TaNbCN in R3m, antimony on the niobium site (Sb_Nb), 1 in 7
functional: GGA-PBE
electronic DOS in a window of about ±0.4 eV centered on the Fermi energy: 0.312 states/eV per atom

ScTiN2 in Pmmn, neutral titanium vacancy (V_Ti), 32-atom cell
functional: GGA-PBE
electronic DOS in a window of about ±0.4 eV centered on the Fermi energy: 0.200 states/eV per atom

TiMoTe4 in P-6m2, antimony on the tellurium site (Sb_Te) (next to 3 Mo), under +1.5% of biaxial strain in the (0001) plane, 6.25% Sb
functional: rev-vdW-DF2
electronic DOS in a window of about ±0.4 eV centered on the Fermi energy: 0.558 states/eV per atom

InAsCrO6 in P312
functional: PW91
electronic DOS in a window of about ±0.4 eV centered on the Fermi energy: 0.294 states/eV per atom
DOS spin polarization near E_F: 99.84 %
largest local magnetic moment (spin contribution): 2.052 Bohr magnetons

ZrW2 in Fd-3m, scandium on the zirconium site (Sc_Zr), 25% Sc
functional: r²SCAN
electronic DOS in a window of about ±0.4 eV centered on the Fermi energy: 0.551 states/eV per atom

PdPtTe2 in R3m, phosphorus on the tellurium site (P_Te) (next to 3 Pd), 1 in 14
functional: optB88-vdW
electronic DOS in a window of about ±0.4 eV centered on the Fermi energy: 0.484 states/eV per atom

Zn3Al5 in P2/m
functional: GGA-PBEsol
electronic DOS in a window of about ±0.4 eV centered on the Fermi energy: 0.327 states/eV per atom

HfNbSnS6 in P3m1, neutral Hf vacancy, 36-atom cell
functional: optB88-vdW
electronic DOS in a window of about ±0.4 eV centered on the Fermi energy: 0.486 states/eV per atom

FeCoPtNi in Pmmm, under -1% of biaxial strain in the (001) plane ({001} on the underlying tetragonal axes)
functional: DFT-LDA
electronic DOS in a window of about ±0.4 eV centered on the Fermi energy: 0.921 states/eV per atom
DOS spin polarization near E_F: -40.22 %
largest local magnetic moment (spin contribution): 2.890 Bohr magnetons

Nb2MoReS8 in Pmm2
functional: GGA-PBE
remark: doubtful
electronic DOS in a window of about ±0.4 eV centered on the Fermi energy: 0.241 states/eV per atom

ZrAg5Sn2 in Pmm2, Cd substituting for Sn (site 1 of 2), 1 in 8
functional: GGA-PBEsol
electronic DOS in a window of about ±0.4 eV centered on the Fermi energy: 0.434 states/eV per atom

ordered Si0.125Ge0.875 in R3
functional: AM05
electronic DOS in a window of about ±0.4 eV centered on the Fermi energy: 0.120 states/eV per atom